First-principles data

Ca₃IrAl₃Ge₂ (P6̄2m, No. 189); r²SCAN; resistivity times mean free path along worst axis 20.8 ×10⁻¹⁶ Ω m²